Experimentally, ZrO2 (P42/nmc) has a Young's modulus of 205 GPa (298 K, partially stabilised with 3 mol% Y2O3). Experimentally, ZrO2 (baddeleyite, P21/c) has a shear modulus of 97 GPa.
Task: estimate the r2SCAN result for ZrO2 in P42/nmc.
Answer: shear modulus 71 GPa and Young's modulus of elasticity 188 GPa

Q: What does HSE06 give for SrH(OH) in P21/m?
A: The formation energy per atom is -1.4 eV per atom.

Q: What does r2SCAN give for the (110) surface plane of stannite CuZn₂InSe₄?
A: The electron affinity χ from a semilocal functional is 4.60 eV and the E_vac − E_VBM (semilocal DFT) is 5.29 eV.

Task: estimate the r2SCAN result for Sc₁₇B₃₆Te in R-3m.
Answer: magnetic moment per atom 0.0 Bohr magnetons per atom

Task: estimate the r2SCAN result for dilute-limit Ni incorporation in Zr₆C₅ in C2/m.
Answer: C-site substitutional solution enthalpy of Ni 1.45 eV, E_sol(Ni_C) at the solubility limit 2.14 eV and volume change per Ni atom substituting for C 8.3 Å^3

Q: What does r2SCAN+rVV10 give for tristrontium tungstate in R-3?
A: The electron density-of-states effective mass is 3.09 mₑ, the hole density-of-states effective mass is 13.96 mₑ, the closest approach in energy of the next band to the lowest conduction band in the vicinity of the CBM is 0.15 eV, the electron effective mass in the lightest direction is 1.49 mₑ, the effective electron mass m_n* in the direction of largest mass is 1.71 mₑ and the energy separation between the CBM and the opposite-spin conduction band edge is 0.00 eV.

Q: What does r2SCAN+rVV10 give for niobium monoselenide in P-6m2?
A: The formation energy per atom is -0.7 eV per atom.

Q: What does r2SCAN+rVV10 give for CuCd₂InSe₄ in I-42m?
A: The mass density is 5.69 g/cm3, the energy relative to competing phases is 8 meV atom⁻¹ and the cohesive energy per atom is 3.15 eV per atom.